According to r²SCAN+rVV10, the etch step *Ru + *Br → RuBr(g) (the Ru is an adatom, and takes Br from the terrace) on Ru(10-10) with 1.1×10¹⁴ Br/cm² on its terrace (0.92 nm² surface cell) (remark: not checked against measurements; another form of the site takes a further ligand with no barrier; its electronic state is in doubt; r2SCAN+rVV10's magnetism here may be an artefact) has a reaction energy to the adsorbed products, before desorption of -0.13 eV.

At the r²SCAN+rVV10//rev-vdW-DF2 level, the reaction Rh(C2H4)2(Cp)* → Rh(cyclo[CCHCHCHCH])(C2H4)2* + H* on Rh(100) (remark: this method puts whole depositions too far uphill; an adsorbate's ring lies on the surface, and has nearly left its metal) shows an energy of reaction with all species adsorbed separately of -0.61 eV.

According to RPBE//rev-vdW-DF2, the reaction Ni(tmeda)Cl2* + H* → Ni(tmeda)Cl* + HCl* on Al-terminated Ni2Al3(10-11) (tmeda: tetramethylethylenediamine) (remark: this method puts whole depositions too far uphill) has an energy of reaction with all species adsorbed separately of 1.31 eV.

According to r²SCAN+rVV10//rev-vdW-DF2, the reaction HI* → H* + I* on Si-terminated MnP-type RhSi(011) (axes b < a < c) precovered with 8.8 I per nm² (surface cell area 1.58 nm²) (remark: not checked against measurements; the layer rearranges into a higher form than its reference, and a lower one may exist) has an energy of reaction with all species adsorbed separately of 0.24 eV.

According to r²SCAN+rVV10//rev-vdW-DF2, the surface reaction SiH3OCH(CH2N(CH3)2)(CH3)(ads) → SiH2OCH(CH2N(CH3)2)(CH3)(ads) + H(ads) on Ni(111) (remark: not checked against measurements) has an energy of reaction with all species adsorbed separately of -2.37 eV.

According to rev-vdW-DF2//r²SCAN+rVV10, the etch step *Ta + *OH + HF(g) → *Ta-F + H2O(g) (HF turning OH into H2O) on a-Ta2O5 with 4.7 surface OH sites per nm² (before the step the site Ta has bonds to O of 1.90, 1.90, 1.90, 2.04, 2.09 and 2.10 Å, 1.27 nm² slab cell) (remark: not checked against measurements; one patch of a glass that a learned potential made; the surface is metastable, as it has a lower form) has a net energy change from isolated reactants to isolated products of 0.39 eV, a ΔE on going from isolated reactants to isolated products at the preferred site among those tested of -0.53 eV and an energy change on forming the adsorbed products from the separated reactants of -0.77 eV.

At the rev-vdW-DF2 level, the reaction SiH3CH3* → SiH2CH3* + H* on Si-terminated Mo3Si(110) precovered with 3.7 PF3 per nm² (1.35 nm² cell) (remark: not checked against measurements; the layer rearranges into a higher form than its reference, and a lower one may exist) shows an energy of reaction with all species adsorbed separately of -0.08 eV.

According to RPBE//r²SCAN+rVV10, the etch step *RuF + *F → RuF2(g) (the Ru is an adatom, and takes F from the terrace) on RuAl(110) with 4.0 F per nm² on its terrace (1.00 nm² cell) (remark: not checked against measurements; its electronic state is in doubt; r2SCAN+rVV10's magnetism here may be an artefact; the open-shell product is less sure) has a net reaction energy after product desorption of 3.61 eV, an E_des of the gaseous product of 2.58 eV and an energy cost of releasing the gaseous product from its lowest adsorbed form found of 3.28 eV.

At the r²SCAN+rVV10//rev-vdW-DF2 level, OCHC(C)CHO(ads) → CHC(C)CHO(ads) + O(ads) on the Ir(100) surface (remark: not checked against measurements) shows an energy of reaction with all species adsorbed separately of 0.64 eV.

At the RPBE//rev-vdW-DF2 level, *CHCHCCHCH → *CHCHCCHC + *H on NiAl(100) (Al-terminated) (remark: not checked against measurements) shows an energy of reaction with all species adsorbed separately of 1.02 eV.

According to rev-vdW-DF2, the reaction Al(N(CH3)2)3I* → Al(N(CH3)2)2I* + N(CH3)2* on Al-terminated D023-ZrAl3(110) (remark: this method puts whole depositions too far uphill) has an energy of reaction with all species adsorbed separately of -1.34 eV.

At the r²SCAN+rVV10 level, the reaction Al(CH3)3(g) + H* → Al(CH3)2* + CH4(g) (exchange with a surface group; the molecule's C atom bonds to the surface group's H atom, and the rest of the molecule stays on the surface) at a surface In atom on H-covered InN(0001) (H on three top atoms in four, 1.30 nm² cell) (remark: not checked against measurements; a carrier lies partly on the slab's underside; a structure isn't fully relaxed; its electronic state is in doubt; other bonds change too; the product isn't quite the equation's) shows an E(separated products) − E(separated reactants) of -1.53 eV and a product desorption energy of 0.24 eV.